DFT results

| Formula | Space group | Functional | Result |
|---|---|---|---|
| ordered Ba0.25Sr0.75MnO3 | P-6m2, hexagonal | r²SCAN+U | gap slope with pressure 20.0 meV/GPa; theoretical gap slope with log volume -2.72 eV; theoretical least direct gap slope with log volume -2.72 eV; log moment slope with log volume 0.41; hydrostatic bulk modulus 136 GPa |
| Ca3Ni2Rh2As4 | P-3m1 | HSE06 | theoretical band gap 0.00 eV |